* Zr2CN4 (P-3m1): BEEF-vdW lowest optical phonon at the zone centre (negative if imaginary) 144.2 cm⁻¹
* Cs2GeF2Cl4 (I4/mmm): PBEsol (remark: without LO-TO splitting) top optical phonon 572 cm-1